Calculated properties

When the cubic CoGaGe (110) surface (F-43m, No. 216) (d<sub>slab</sub> = 5.9 Å) is calculated with HSE06 (remark: doubtful: it includes the strain energy of another functional's geometry), the surface energy is 1.35 J/m².
We ran r2SCAN on the neutral selenium vacancy (site 3 of 3) in rhombohedral LaY<sub>4</sub>Se<sub>5</sub> (R-3m, No. 166) (30-atom supercell) and found that its density of states within about 0.4 eV of the Fermi level is 0.515 states/eV per atom.
We ran r2SCAN on a neutral Mn vacancy (site 1 of 2) in Mn3Pd12Sb (P4/mmm) (32-atom cell) and found that its mean outward shift of the defect site's first shell of neighbours is -0.032 Å and its largest shift of a host atom is 0.082 Å.
When monoclinic MgZnC<sub>2</sub>N<sub>4</sub> (P2/m, No. 10) is calculated with HSE06, the energy of mixing from MgCN2 and ZnCN2 in the R-3m structure is 0.247 meV/atom.
When aluminum at the zinc position in tetragonal ZnSb<sub>2</sub> (P4<sub>3</sub>2<sub>1</sub>2, No. 96) (1 out of 8) is calculated with r2SCAN, the substitution energy is 0.56 eV.
We ran PBEsol on tetragonal Sr<sub>3</sub>Au<sub>2</sub>Sn (P4/mmm, No. 123) and found that its density of states within about 0.2 eV of the Fermi level is 0.529 states/eV per atom.
When Ba2Sr3Ta4O15 (P3m1) is calculated with PBEsol, the volume is 13.6 Å³ per atom.
We ran PET-OMat-S (machine-learned potential) on the tetragonal ScHf<sub>4</sub>N<sub>4</sub> (001) surface (I4/m, No. 87) (d<sub>slab</sub> = 9.0 Å) and found that its surface energy is 1.32 J/m².
We ran HSE06 on the neutral scandium vacancy (11-fold site) in rhombohedral Sc<sub>4</sub>RuRh<sub>2</sub>Sn (R-3m, No. 166) (32-atom supercell) and found that its density of states within about 0.4 eV of the Fermi level is 0.427 states/eV per atom.
When V5O12 (P1) is calculated with LDA, the largest spin moment on one atom is 0.736 μB.
We ran PBEsol on the (11-20) surface of Hf2Ti2C3N (R-3m) (4.7 Å film) and found that its calculated band gap is 0.00 eV.
When hexagonal Co<sub>2</sub>Sn<sub>3</sub> (P6<sub>3</sub>/mmc, No. 194) is calculated with MS-PBEl, the density of states within about 0.4 eV of the Fermi level is 0.758 states/eV per atom.
When the tetragonal MoCo<sub>2</sub>Al (110) surface (P4/mmm, No. 123) (d<sub>slab</sub> = 9.5 Å) is calculated with MS1, the work function is 4.58 eV.
We ran BLYP on the neutral manganese vacancy in monoclinic Mg<sub>2</sub>MnSe<sub>3</sub> (Cm, No. 8) (30-site supercell, all Δμ = 0 relative to the elemental phases) (remark: not the ground state; doubtful: it includes the strain energy of another functional's geometry) and found that its defect formation energy is 2.43 eV.
When aluminum at the zinc position in cubic zinc dioxide (1 out of 16) is calculated with r2SCAN, the lattice constant a is 4.861 Å, the mean distance from the doped site to its 6 nearest neighbours is 1.931 Å and the change in volume per atom is -0.732 %.
We ran LDA on the monoclinic Ni<sub>3</sub>Cu<sub>4</sub> (100) surface (C2/m, No. 12) (d<sub>slab</sub> = 12.3 Å) and found that its density of states within about 0.2 eV of the Fermi level is 0.922 states/eV per atom.
We ran r2SCAN on orthorhombic SrEuMg<sub>2</sub>Bi<sub>4</sub> (Cmcm, No. 63) and found that its volume is 31.5 Å³ per atom.
When orthorhombic Sc<sub>2</sub>ZrNiCu<sub>2</sub>Al<sub>2</sub>Ga (Amm2, No. 38) is calculated with PET-OMat-S (machine-learned potential) (remark: doubtful: it relaxed to a cell whose proportions differ from the given one's by over 8%), the energy of formation is -0.53 eV per atom.
When Sc2PdAu (P4/mmm) is calculated with r2SCAN+SOC, the density of states within about 0.4 eV of the Fermi level is 0.672 states/eV per atom.
When selenium at the chlorine position in trigonal CsYSnCl<sub>6</sub> (P312, No. 149) (doped with 2.78% selenium) is calculated with PBEsol, the net spin moment of the cell is 1 μB and the largest spin moment on one atom is 0.232 μB.
When Pt3ZnPbSb (Amm2) is calculated with SevenNet-l3i5 (machine-learned potential), the transverse speed of sound in a polycrystal is 1.296 km/s and the elastic Debye temperature is 159.0 K.
We ran optB88-vdW on the neutral niobium vacancy in trigonal Ta<sub>2</sub>NbC<sub>3</sub> (P-3m1, No. 164) (48-atom supercell) and found that its density of states within about 0.4 eV of the Fermi level is 0.314 states/eV per atom.
When cesium at the potassium position in tetragonal RbKMg<sub>2</sub>H<sub>6</sub> (P4/mmm, No. 123) (1 out of 4) is calculated with PBEsol, the substitution energy is 0.29 eV.
When the neutral nitrogen vacancy (site 3 of 5) in rhombohedral InGa<sub>3</sub>AlN<sub>5</sub> (R3m, No. 160) (40-atom supercell) is calculated with r2SCAN (remark: doubtful), the calculated widest gap near the Fermi level is 1.238 eV.